We ran r2SCAN+rVV10 on the (100) orthorhombic V<sub>4</sub>NiGa surface in Cmmm (9.8 Å thick film) and found that its surface energy σ is 2.8 J/m2.
We ran HSE06 on Ru10CuRh5Pt4 in Pm (close pair) and found that its D(E) averaged from about 0.4 eV below to about 0.4 eV above E<sub>F</sub> is 0.872 states/eV per atom.
We ran HSE06+D3(BJ) on an atomically thin sheet of monoclinic Hf<sub>3</sub>TiS<sub>5</sub>Se<sub>3</sub> in Cm (N = 2 layers) (remark: doubtful) and found that its E<sub>vac</sub> − E<sub>CBM</sub> is 5.3 eV.
When the (100) tetragonal ErMn<sub>2</sub>Ge<sub>2</sub> surface in I4/mmm (5.8 Å thick film) is calculated with PBEsol, the surface energy σ is 1.9 J/m2.
When the (110) tetragonal VRh<sub>8</sub> surface in I4/mmm (11.3 Å thick film) is calculated with HSE06, the D(E) averaged from about 0.2 eV below to about 0.2 eV above E<sub>F</sub> is 0.898 states/eV per atom.
When Ni-site Au (site 7 of 7) in monoclinic IrNi<sub>7</sub>GeSi<sub>7</sub> in Pm (1 of 14 replaced) is calculated with optPBE-vdW, the substitutional energy is 1.5 eV.
When the (100) triclinic Au<sub>3</sub>Ge<sub>2</sub> surface in P-1 (14.7 Å thick film) is calculated with PBEsol, the average nearest-neighbour interatomic distance is 2.577 Å, the separation of the film's two opposite outermost atomic planes is 13.61 Å and the shortest interatomic contact is 2.530 Å.
We ran rev-vdW-DF2 on an atomically thin sheet of hexagonal PtS<sub>2</sub> in P6<sub>3</sub>mc (1L) and found that its valence band maximum below the vacuum level is 6.6 eV.
When a (100) thin film of Ru<sub>5</sub>Rh (approximately 12 Å in thickness, {10-11}-oriented in the parent hexagonal frame, silver in place of the outermost ruthenium) is calculated with HSE06, the work function Φ is 4.9 eV.
We ran HSEsol on tetragonal Au<sub>2</sub>AgAl in P4/mmm and found that its D(E) averaged from about 0.4 eV below to about 0.4 eV above E<sub>F</sub> is 0.248 states/eV per atom.
We ran MS-B86bl on the (010) orthorhombic Y<sub>2</sub>ScAu surface in Imm2 (10.2 Å thick film) and found that its D(E) averaged from about 0.2 eV below to about 0.2 eV above E<sub>F</sub> is 1.510 states/eV per atom.
When the (110) tetragonal Pd<sub>4</sub>P surface in I4<sub>1</sub>/a (3.6 Å thick film) is calculated with MACE-MPA-0 (machine-learned potential), the surface energy σ is 1.1 J/m2.
When orthorhombic KTlCu<sub>2</sub>Cl<sub>4</sub> in I222 is calculated with PET-OMat-S (machine-learned potential), the Voigt–Reuss–Hill shear modulus is 3.60 GPa, the Hill Young's modulus E<sub>H</sub> is 9.72 GPa, the VRH Poisson's ratio is 0.350, the longitudinal wave velocity of the polycrystalline aggregate is 2.050 km/s, the isotropic aggregate V<sub>S</sub> is 0.986 km/s and the Debye temperature (elastic) is 107.8 K.
We ran r²SCAN on Bi-site Se in hexagonal K<sub>4</sub>Na<sub>2</sub>AsBi in P-6m2 (1 of 4 replaced) and found that its a is 5.479 Å, its cell length c is 10.87 Å, its average of the 3 shortest interatomic distances from the doping site is 3.076 Å and its atomic volume change ΔΩ/Ω<sub>0</sub> is -1.505 %.
When the (100) surface of Pd2Si in P4/nmm (9.3 Å film) is calculated with r2SCAN+rVV10 (remark: doubtful: it includes the strain energy of another functional's geometry), the surface energy σ is 1.6 J/m2.
We ran HSE06 on the (10-10) surface of V3Mo3Si2 in R32 (3.9 Å film) and found that its D(E) averaged from about 0.2 eV below to about 0.2 eV above E<sub>F</sub> is 0.643 states/eV per atom.
We ran HSE06 on the (110) cubic IrGe<sub>2</sub> surface in Fm-3m (4.2 Å thick film) and found that its D(E) averaged from about 0.2 eV below to about 0.2 eV above E<sub>F</sub> is 0.351 states/eV per atom.
We ran LDA on Cu substituting for Co in YTi2Co2 in I4/mmm (1 in 10) and found that its D(E) averaged from about 0.4 eV below to about 0.4 eV above E<sub>F</sub> is 0.858 states/eV per atom.
When the (10-11) surface of TaNb6Co6 in R-3m (4.2 Å film) is calculated with PBEsol, the average nearest-neighbour interatomic distance is 2.449 Å, the separation of the film's two opposite outermost atomic planes is 3.381 Å and the shortest interatomic contact is 2.363 Å.
We ran r²SCAN on the (100) orthorhombic La<sub>3</sub>Pd surface in Pnma (10.8 Å thick film) and found that its work function Φ is 2.9 eV.
When a neutral Al vacancy defect (10-fold site) in tetragonal LaFe<sub>4</sub>Al<sub>8</sub> in I4/mmm (26-atom supercell) is calculated with PBEsol+DMFT, the max. long-lived d moment (PM state) is 1.514 μ_B and the largest instantaneous d-electron local moment is 2.182 μ_B.
When the (001) monoclinic CuIn<sub>2</sub>Sb<sub>2</sub> surface in P2<sub>1</sub>/c (8.4 Å thick film) is calculated with r2SCAN+D4+SOC, the calculated bandgap energy is 0.0 eV.
When monoclinic SnGeSiC<sub>7</sub> in Cm is calculated with GFN1-xTB (tight binding), the reciprocal of the direction-averaged inverse hole effective mass is 0.639 m_0.
We ran HSE06 on the (110) tetragonal MoGeO<sub>4</sub> surface in I4<sub>1</sub>md (6.8 Å thick film) and found that its magnetic moment per atom is 0.0 μB/atom.